crystal, symmetry, method, E_form [eV per atom]
MnFePtCo, Pmmm, DFT (PBE), -0.1